Calculated properties

According to LAK on r2SCAN geometries, an O atom (neighbours Ga at 1.84 Å (which has 3 O), Ga at 1.88 Å (4 O), Zn at 2.17 Å (5 O); 2.23 Å from the defect) at an O vacancy with one H 3.6 Å away (charge 0; as H on metal; the missing O was bonded to 1 In, 2 Ga and 1 Zn; the metals nearest to the vacant site are Ga at 1.8 Å, Zn at 2.7 Å, Ga at 3.0 Å, Ga at 3.4 Å and Ga at 3.7 Å) in amorphous InGaZnO4 of low density (4.75 g/cm³) (remark: a learned potential made the glass; this form is never the stable one in HSE06) has a s-projected atomic spin population (PAW sphere) of 0.011 electrons and a p-orbital spin population in the atom's PAW sphere of 0.095 electrons.